DFT results

Q: What does r2SCAN+rVV10 give for few-layer WS2 (N = 6) with AbA BcB CaC BcB AbA BcB stacking (bottom-up stacking notation, uppercase anions) (remark: not checked against measurements)?
A: The share of the valence band maximum on layer 6 from the bottom is 2 %, the conduction band minimum relative to the vacuum above (at 0.53 of the way from Γ to K) is -4.073 eV, the share of the conduction band minimum on layer 1 from the bottom is 5 %, the share of the conduction band minimum on layer 2 from the bottom is 11 %, the share of the conduction band minimum on layer 3 from the bottom is 15 % and the share of the conduction band minimum on layer 4 from the bottom is 27 %.

Q: What does HSE06//r2SCAN+rVV10 give for initially bare AlN(10-10), after adsorbing 8.6 Cl per nm² (0.93 nm² cell) (remark: a rebuilt layer, which a real surface needn't reach)?
A: The highest occupied level of the slab's upper half (relative to vacuum) is -8.18 eV and the lowest unoccupied level of the slab's upper half (relative to vacuum) is -2.86 eV.